Formula & System & Method & Result \\
\hline
[Ni(NH3)(H2O)5]²⁺(aq) & octahedral, triplet & B3LYP-D4/C-PCM with 12 explicit outer waters & mean Ni–N(ammine) distance 2.078 angstrom; mean bond length ⟨Ni–O_w⟩ 2.118 angstrom; H-bond count with outer waters (solute as donor) 9; number of HOH···solute hydrogen bonds from the outer waters 3 \\
aqueous-phase [Ni(NH3)(OH)(H2O)4]+ & octahedral, triplet & B3LYP-D4/C-PCM with 12 explicit outer waters & mean Ni–N(ammine) distance 2.084 angstrom; mean Ni–O(hydroxido) bond length 2.049 angstrom; mean bond length ⟨Ni–O_w⟩ 2.150 angstrom; H-bond count with outer waters (solute as donor) 8; number of HOH···solute hydrogen bonds from the outer waters 6 \\